Computed values

Bi3InMo2O12 (space group #15), Mo vacancy (VMo); DD-RSH-CAM (remark: further charges may be stable); (+1/-2) level relative to the valence band maximum: 2.06 eV; (+1/-2) level's depth below the conduction band minimum: 2.66 eV; (-2/-6) level relative to the valence band maximum: 3.19 eV; (-2/-6) level's depth below the conduction band minimum: 1.52 eV
ordered NiGe0.25Si0.75 (space group #11), isolated As impurity; r2SCAN meta-GGA (remark: it replaces Ge); ΔH_soln (at solute saturation): 0.31 eV; solute relaxation volume: 0.8 Å³ per solute atom
Bi2GeTe4 (space group #166), (0001) surface plane, Te termination above Bi; r2SCAN+rVV10; specific surface energy: 0.15 J/m^2
Pd2Pt2SeS3 (space group #115), (102) surface plane, SeS termination above Pd2Pt2 and, on the other side, S termination above S and Pd2Pt2; r2SCAN meta-GGA; surface energy γ̄ (mean of top and bottom surfaces): 0.78 J/m^2; mean tensile surface stress τ (in-plane average): 0.4 N/m
C7H8CuIN2O (space group P-1), (001) surface, ending in H over H (out of CH), half a plane of C, C (out of CH), 2 H, C and H, from the bulk band edges; HSE06 hybrid DFT; E_vac − E_CBM: 1.77 eV
SrTiSiO5 (space group C2/c), Ti vacancy, in the growth that favours it most; r2SCAN with HSE06 band edges (remark: further charges may be stable); ΔE_f(q = -4) with the Fermi energy at the VBM: 14.65 eV
γ′-Co4N, (110) surface plane, half a layer of Co2N termination above 2 Co; r2SCAN meta-GGA; out-of-plane displacement of outer nitrogen atoms (positive away from the slab centre): 0.09 Å
Mn2Al3 (space group #213), (110) surface plane, 2 Al termination above Al; r2SCAN meta-GGA; workfunction: 4.14 eV
NaFeMo2O8 (space group #15), (100) surface plane, O termination above MoO and O; r2SCAN+U; out-of-plane displacement of outer oxygen atoms (positive away from the slab centre): -0.10 Å
Ag2BeGeS4 (space group I-4), S on Ge's site; r2SCAN with HSE06 band edges; E_ZPL (electron capture, initial charge 0): 1.35 eV; Franck-Condon shift d_FC for capture of an electron by a center of charge 0: 1.04 eV; mean energy of the phonons coupled to electron capture by a center of charge 0: 27 meV; classical nonradiative multiphonon (NMP) barrier for electron capture in charge state 0: 0.02 eV
Sr2AlGeP (space group #11), (001) surface plane, Sr termination above Ge; r2SCAN+rVV10; specific surface energy: 0.71 J/m^2
β-HfMo2O8 (space group #15), Nb on the Mo site (NbMo); DD-RSH-CAM; (+2/+1) level relative to the valence band maximum: 1.98 eV; (+2/+1) level's depth below the conduction band minimum: 3.57 eV; (+1/-1) level relative to the valence band maximum: 2.36 eV; (+1/-1) level's depth below the conduction band minimum: 3.19 eV
Hf2ON2 (space group #139), N-on-O antisite (NO); DD-RSH-CAM; (0/-1) level relative to the valence band maximum: 1.66 eV; (0/-1) level's depth below the conduction band minimum: 2.20 eV
Bi2Te2S (space group #166); HSE06 hybrid DFT; computed single-layer band gap: 1.43 eV
ordered Sr0.8Ca0.2O (space group #87), Ca vacancy (VCa); r2SCAN with HSE06 band edges; (-1/-2) level relative to the valence band maximum: 1.16 eV; (-1/-2) level's depth below the conduction band minimum: 3.73 eV
m-HfO2, Mg–Ca complex (MgHf–CaHf); PBE0 (remark: Ca_Hf–Mg_Hf(-4) may not be converged); association energy ((Ca_Hf-Mg_Hf)′′′′ formed from Ca_Hf′′ + Mg_Hf′′, positive = bound): -0.68 eV